DFT-r2SCAN run on CuAl₂ in I4/mcm, freestanding 1.12-nm-thick (101)-oriented thin film, 18 atomic planes, both surfaces ending in Al 0.34 Å above the adjacent Cu plane as cut, ordered H overlayer adsorbed on the upper surface at a coverage of 4.3 atoms nm⁻² (remark: this method missed its lab check on elements' work functions) finished: mean work function φ (upper and lower surfaces) = 4.52 eV
RPBE on rescaled rev-vdW-DF2 geometries run on Si-terminated hexagonal MoSi₂(101̄1) with Hf in place of one Si atom 2.7 Å below the surface (remark: the same calculation in rev-vdW-DF2 missed its lab check on pure metals) finished: E_f(Hf_Si) with respect to solid Hf and Si = 1.03 eV, energy of the impurity at this site relative to the same kind of site 4.5 Å deep (negative means more stable here) = -0.42 eV
HSE06 ΔSCF on r2SCAN+rVV10 geometries run on adsorbate-free Ge(100) with buckled Ge-Ge dimers in a p(2×2) arrangement, surface Ge atom (bonded to 3 Ge, and to Cl of the adsorbate; 0.6 Å below the adsorbate-free surface's top heavy atom; one of 2 alike) beside the adsorbed product of the step ZrCl4 → ZrCl3* + Cl*, surface coverage 0.78 nm⁻² (remark: its lab check passed, but had no case like this; a 3p hole stands in for the 3d one; the product may have lower forms) finished: Ge 3d5/2 core ionization energy (relative to the vacuum level of the surface with no adsorbate, calibrated using one experimental peak) = 34.32 eV, germanium 3d5/2 core-electron binding energy shift (ΔCEBE) from the same level in the substrate = 0.50 eV
HSE06-D3(BJ)//r2SCAN+rVV10 run on otherwise clean GaN(101̄0) with one Si atom in the nearest like top site that isn't bonded to the site, reaction H* + H* → H2(g) (recombinative desorption) at two bonded surface atoms (Ga-H and N-H), 1.32 nm² surface cell (remark: r2SCAN+rVV10 missed its lab check on barriers) finished: Ea = 2.53 eV, reverse barrier from the adsorbed products = 0.70 eV
r2SCAN ΔSCF on HSE06 geometries run on amorphous InGaZn₄O₇ capped with amorphous HfO₂, O atom (bonded to 2 Zn at 2.04 to 2.12 Å, 1 Hf at 2.06 Å and 1 In at 2.34 Å; 2.3 Å from the defect's centre; 1.0 Å into the amorphous InGaZn4O7 from the interface) at an O vacancy (charge 0; 0.6 Å into the amorphous InGaZn4O7 from the interface) in a stack (remark: atoms' shifts narrowly missed their lab check; one small model of the interface) finished: O 1s binding energy shift with respect to the same atom without the defect = 0.32 eV
DFT-r2SCAN run on near-interface Si DB (back bonds to 2 Si + 1 O) in HfO₂/SiO₂/Si(001) model 2, 0.5 Å into the Si from interface 1, the upper (001) face of Si against SiO2, total charge -1, reaction: Si-H + H in a bond of the channel → bare Si + H2 (remark: one path at one site in one model; the bonds that change differ from those named; an end point may not be fully relaxed; the reactants have a lower arrangement; the products have a lower arrangement; the same calculation in HSE06 missed its lab check) finished: reaction energy = 0.18 eV
harmonic transition-state theory on RPBE//rev-vdW-DF2 run on surface reaction Rh(cyclo[CCHCHCHCH])(C₂H₄)₂_ads → Rh(C₂H₄)₂_ads + cyclo[CCHCHCHCH]_ads on Rh(111) (remark: an adsorbate's ring lies on the surface, and has nearly left its metal; the saddle has no imaginary mode on a rigid slab) finished: log10(kf/s⁻¹) at 200 °C = 8.7, log10(kf/s⁻¹) at 300 °C = 9.5, log10(kf/s⁻¹) at 400 °C = 10.0
DFT-HSE06 run on V_Ge near the interface of HfO₂/SiO₂ on Si₀.₇₅Ge₀.₂₅(001) strained to Si, d = 7.3 Å from interface 4 on the Si₀.₇₅Ge₀.₂₅ side, lower Si₀.₇₅Ge₀.₂₅ (001) face contacting SiO₂, 1×Ge + 3×Si coordination (remark: one site in one model; one charge is only metastable; a nearby site is lower; a lower state of another sort isn't counted; not converged with the cell's size; this method missed its lab check) finished: energy of the +2/+1 transition level relative to the valence-band edge of Si₀.₇₅Ge₀.₂₅ = -0.34 eV, energy from the +2/+1 defect transition level up to the Si₀.₇₅Ge₀.₂₅ CBM = 1.25 eV, thermodynamic transition level ε(+2/+1) relative to the valence band maximum of amorphous HfO₂ = 3.13 eV, trap depth below the conduction band of amorphous HfO₂, +2/+1 transition = 2.42 eV, thermodynamic transition level ε(+2/+1) relative to the valence band maximum of amorphous SiO₂ = 3.70 eV, trap depth below the conduction band of amorphous SiO₂, +2/+1 transition = 3.77 eV